Simulation summary

Formula & Space group & Case & Theory & Remark & Result \\
\hline
trigonal SrMgCu$_{2}$Zn$_{2}$ & P-3m1 & - & PBEsol & - & minimum optical phonon frequency ω$_{min}$ at the Γ point (imaginary modes negative) 88.47 cm⁻¹ \\
orthorhombic Ag$_{2}$GeS$_{3}$ & Cmc2$_{1}$ & point defect $\mathrm{In_{Ge}}$, 1/6 substitution & HSE06 & doubtful: it includes the strain energy of another functional's geometry & ΔE$_{sub}$ 0.50 eV \\
orthorhombic MnAl$_{2}$Ge & Cmcm & (0 0 1)-oriented surface, 11.8 Å slab & HSE06 & - & electronic density of states near the Fermi level (within about 0.2 eV) 0.388 states/eV per atom; spin polarisation of the electronic states near the Fermi level -15.68 %; largest local spin magnetic moment μ$_{spin}$ 3.005 Bohr magnetons \\
hexagonal Ru$_{3}$Ir & P6$_{3}$/mmc & - & r2SCAN+rVV10 & - & E$_{form}$ -0.06 eV per atom \\
rhombohedral Bi$_{8}$Te$_{3}$ & R-3m & - & r2SCAN+rVV10 & - & G$_{H}$ 19.71 GPa; Young's modulus (Voigt–Reuss–Hill average) 49.90 GPa; elastic stiffness constant C$_{11}$ 76.05 GPa; elastic stiffness constant C$_{12}$ 24.40 GPa; elastic stiffness constant C$_{13}$ 24.84 GPa \\
ScRhCu2 & I4/mmm & (100) surface, 5.5 Å film & LDA & - & E$_{vac}$ − E$_{F}$ 4.04 eV \\
hexagonal MnNiSn & P6$_{3}$/mmc & (10-10)-oriented surface, 11.2 Å slab & r²SCAN & - & ⟨d$_{NN}$⟩ 2.591 Å; film thickness t from the outermost nuclear positions 10.40 Å; minimum nearest-neighbour distance 2.435 Å \\
tetragonal CaRuFeSi$_{2}$ & I-4m2 & point defect $\mathrm{V_{Ru}}^{0}$, 25 atoms/cell & PBEsol & doubtful: the cells may be in different spin or electronic states, so their differences needn't come from the stated change & electronic density of states near the Fermi level (within about 0.4 eV) 0.737 states/eV per atom \\